According to DFT (LDA), t-ZrO2 (P42/nmc) (in-plane cell vectors of the polar phase's (011) plane scaled by +2% biaxial strain, own orientation of lowest energy) (remark: not checked against measurements; the tetragonal cell is distorted, and is tetragonal only on average; the atoms moved further after the cell was relaxed, which leaves some stress) has a shortest edge of the pseudocubic cell of 5.032 Å, a middle edge of the pseudocubic cell of 5.033 Å and a longest edge of the pseudocubic cell of 5.318 Å.
According to DFT (LDA), tetragonal P42/nmc Hf0.5Zr0.5O2 with Tm substituting 18.8% of the cation sites and charge-compensating vacancies on 4.69% of the O sites (fully relaxed Hf13Zr13Tm6O61 supercell, one special quasi-random structure) (remark: not checked against measurements; nearer to cubic than to tetragonal) has a shortest edge of the pseudocubic cell of 5.060 Å, a middle edge of the pseudocubic cell of 5.064 Å and a longest edge of the pseudocubic cell of 5.067 Å.
At the DFT (PBEsol) level, tetragonal P42/nmc HfO2 with Si substituting 6.25% of the cations (coherent with the (001) plane of the polar phase at 0% biaxial strain, in its own most stable orientation, one SQS supercell (Hf30Si2O64)) (remark: not checked against measurements; the tetragonal cell is distorted, and is tetragonal only on average) shows a shortest edge of the pseudocubic cell of 4.988 Å, a middle edge of the pseudocubic cell of 5.036 Å and a longest edge of the pseudocubic cell of 5.265 Å.
At the DFT (PBEsol) level, monoclinic P21/c HfO2 with 6.25% Sc substitution on the cation sublattice and, on the O sublattice, 1.56% charge-compensating plus 1.56% uncompensated vacancies (fully relaxed Hf30Sc2O62 supercell, one special quasi-random structure) (remark: not checked against measurements) shows a shortest edge of the pseudocubic cell of 5.099 Å, a middle edge of the pseudocubic cell of 5.166 Å and a longest edge of the pseudocubic cell of 5.265 Å.
According to DFT (LDA), ZrO2 with the monoclinic P21/c structure, Nd acceptors on 6.25% of the cation sublattice, O-site vacancies (1.56%) providing charge compensation (coherent with the (111) plane of the polar phase at 0% biaxial strain, in its own most stable orientation, one SQS supercell (Zr30Nd2O63)) (remark: not checked against measurements) has a shortest edge of the pseudocubic cell of 4.920 Å, a middle edge of the pseudocubic cell of 5.038 Å and a longest edge of the pseudocubic cell of 5.268 Å.
According to DFT (LDA), undoped tetragonal ZrO2 (P42/nmc) with charge-uncompensated vacancies on 1.56% of O sites (variable-cell relaxation to zero stress, Zr32O63 supercell) (remark: not checked against measurements) has a shortest edge of the pseudocubic cell of 5.029 Å, a middle edge of the pseudocubic cell of 5.029 Å and a longest edge of the pseudocubic cell of 5.108 Å.
At the DFT (r2SCAN) level, monoclinic ZrO2 (P21/c) alloyed with Al and Ta at 6.25% and 6.25% of the metal sites, respectively (coherent with the (001) plane of the polar phase at +2% biaxial strain, in its own most stable orientation, one SQS supercell (Zr28Al2Ta2O64)) (remark: not checked against measurements) shows a shortest edge of the pseudocubic cell of 5.119 Å, a middle edge of the pseudocubic cell of 5.131 Å and a longest edge of the pseudocubic cell of 5.401 Å.
According to DFT (PBEsol), the tetragonal (P42/nmc) phase of HfO2 with cation-site Sc on 3.12% of cation sites and anion-site F on 1.56% of anion sites (fully relaxed Hf31ScO63F supercell, one special quasi-random structure) (remark: not checked against measurements) has a shortest edge of the pseudocubic cell of 5.047 Å, a middle edge of the pseudocubic cell of 5.047 Å and a longest edge of the pseudocubic cell of 5.169 Å.
At the DFT (PBEsol) level, monoclinic (P21/c) ZrO2 with La on 12.5% of the cation sites and compensating vacancies on 3.12% of the O sites (clamped to the polar phase's (001) plane at 0% biaxial strain, in its own lowest orientation, one quasi-random Zr28La4O62 cell) (remark: not checked against measurements) shows a shortest edge of the pseudocubic cell of 5.127 Å, a middle edge of the pseudocubic cell of 5.257 Å and a longest edge of the pseudocubic cell of 5.373 Å.
At the r2SCAN+rVV10 level, monoclinic (P21/c) ZrO2 with Ga on 6.25% of the cation sites and V on 6.25% of the cation sites (stress-free, one quasi-random Zr28Ga2V2O64 cell) (remark: not checked against measurements) shows a shortest edge of the pseudocubic cell of 5.110 Å, a middle edge of the pseudocubic cell of 5.142 Å and a longest edge of the pseudocubic cell of 5.348 Å.
At the DFT (PBEsol) level, the antipolar Pbca phase of Hf0.5Zr0.5O2 with La substituted on 6.25% of the cation sites and 1.56% of the O sites vacant for charge compensation (coherent with the (111) plane of the polar phase at +1% biaxial strain, in its own most stable orientation, one SQS supercell (Hf15Zr15La2O63)) (remark: not checked against measurements) shows a shortest edge of the pseudocubic cell of 5.060 Å, a middle edge of the pseudocubic cell of 5.115 Å and a longest edge of the pseudocubic cell of 5.281 Å.
At the hybrid DFT (HSE06) level, tetragonal (P42/nmc) HfO2 with Al on 6.25% of the cation sites, Sc on 6.25% of the cation sites and compensating vacancies on 3.12% of the O sites (stress-free, one quasi-random Hf28Al2Sc2O62 cell) (remark: not checked against measurements; the tetragonal cell is distorted, and is tetragonal only on average) shows a shortest edge of the pseudocubic cell of 5.059 Å, a middle edge of the pseudocubic cell of 5.078 Å and a longest edge of the pseudocubic cell of 5.151 Å.
According to r2SCAN+rVV10, tetragonal (P42/nmc) HfO2 co-doped with Al on 12.5% and Ge on 6.25% of the cation sites, with compensating vacancies on 3.12% of the O sites (fully relaxed Hf26Al4Ge2O62 supercell, one special quasi-random structure) (remark: not checked against measurements; the tetragonal cell is distorted, and is tetragonal only on average) has a shortest edge of the pseudocubic cell of 4.999 Å, a middle edge of the pseudocubic cell of 5.019 Å and a longest edge of the pseudocubic cell of 5.144 Å.
At the DFT (PBEsol) level, t-Hf0.5Zr0.5O2 (P42/nmc) (coherent with the (111) plane of the polar phase at -2% biaxial strain, in its own most stable orientation, one SQS supercell (Hf16Zr16O64)) (remark: not checked against measurements; the tetragonal cell is distorted, and is tetragonal only on average) shows a shortest edge of the pseudocubic cell of 5.114 Å, a middle edge of the pseudocubic cell of 5.117 Å and a longest edge of the pseudocubic cell of 5.260 Å.
According to DFT (r2SCAN), tetragonal P42/nmc Hf0.5Zr0.5O2 with Y substituting 12.5% of the cation sites and charge-compensating vacancies on 3.12% of the O sites (coherent with the (001) plane of the polar phase at -2% biaxial strain, in its own most stable orientation, one SQS supercell (Hf14Zr14Y4O62)) (remark: not checked against measurements; the tetragonal cell is distorted, and is tetragonal only on average) has a shortest edge of the pseudocubic cell of 4.988 Å, a middle edge of the pseudocubic cell of 5.167 Å and a longest edge of the pseudocubic cell of 5.207 Å.
According to DFT (PBEsol), tetragonal P42/nmc HfO2 with Y substituting 6.25% of the cation sites and charge-compensating vacancies on 1.56% of the O sites (coherent with the (111) plane of the polar phase at 0% biaxial strain, in its own most stable orientation, one SQS supercell (Hf30Y2O63)) (remark: not checked against measurements; the tetragonal cell is distorted, and is tetragonal only on average) has a shortest edge of the pseudocubic cell of 5.069 Å, a middle edge of the pseudocubic cell of 5.075 Å and a longest edge of the pseudocubic cell of 5.161 Å.
At the r2SCAN+rVV10 level, monoclinic (P21/c) ZrO2 with Sc on 3.12% of the cation sites and Nb on 3.12% of the cation sites (stress-free, one quasi-random Zr30ScNbO64 cell) (remark: not checked against measurements) shows a shortest edge of the pseudocubic cell of 5.120 Å, a middle edge of the pseudocubic cell of 5.224 Å and a longest edge of the pseudocubic cell of 5.283 Å.
At the DFT (PBEsol) level, HfO2 with the monoclinic P21/c structure, Tb acceptors on 12.5% of the cation sublattice, O-site vacancies (3.12%) providing charge compensation (fully relaxed Hf28Tb4O62 supercell, one special quasi-random structure) (remark: not checked against measurements) shows a shortest edge of the pseudocubic cell of 5.150 Å, a middle edge of the pseudocubic cell of 5.201 Å and a longest edge of the pseudocubic cell of 5.305 Å.
At the DFT (r2SCAN) level, Ce:HfO2 (monoclinic P21/c, 12.5% cation substitution, dopants clustered on adjacent sites) (variable-cell relaxation to zero stress, Hf28Ce4O64 supercell) shows a shortest edge of the pseudocubic cell of 5.180 Å, a middle edge of the pseudocubic cell of 5.213 Å and a longest edge of the pseudocubic cell of 5.363 Å.
According to DFT (LDA), tetragonal (P42/nmc) ZrO2 with S on 3.12% of the anion sites (variable-cell relaxation to zero stress, Zr32O62S2 supercell) (remark: not checked against measurements; the tetragonal cell is distorted, and is tetragonal only on average) has a shortest edge of the pseudocubic cell of 5.076 Å, a middle edge of the pseudocubic cell of 5.091 Å and a longest edge of the pseudocubic cell of 5.179 Å.
At the DFT (LDA) level, tetragonal (P42/nmc) HfO2 (clamped to the polar phase's (111) plane at +1% biaxial strain, in its own lowest orientation) (remark: not checked against measurements) shows a shortest edge of the pseudocubic cell of 5.016 Å, a middle edge of the pseudocubic cell of 5.018 Å and a longest edge of the pseudocubic cell of 5.129 Å.
According to r2SCAN+rVV10, tetragonal P42/nmc HfO2 with Y substituting 12.5% of the cation sites and charge-compensating vacancies on 3.12% of the O sites (coherent with the (001) plane of the polar phase at 0% biaxial strain, in its own most stable orientation, one SQS supercell (Hf28Y4O62)) (remark: not checked against measurements; the tetragonal cell is distorted, and is tetragonal only on average) has a shortest edge of the pseudocubic cell of 5.057 Å, a middle edge of the pseudocubic cell of 5.099 Å and a longest edge of the pseudocubic cell of 5.244 Å.
According to DFT (PBEsol), the non-polar Pbcn phase of Hf0.75Zr0.25O2 (fully relaxed Hf24Zr8O64 supercell, one special quasi-random structure) has a shortest edge of the pseudocubic cell of 4.924 Å, a middle edge of the pseudocubic cell of 5.200 Å and a longest edge of the pseudocubic cell of 5.707 Å.
At the r2SCAN+rVV10 level, the antipolar Pbca phase of ZrO2 with Ba substituted on 3.12% of the cation sites and 1.56% of the O sites vacant for charge compensation (fully relaxed Zr31BaO63 supercell, one special quasi-random structure) (remark: not checked against measurements) shows a shortest edge of the pseudocubic cell of 5.034 Å, a middle edge of the pseudocubic cell of 5.116 Å and a longest edge of the pseudocubic cell of 5.283 Å.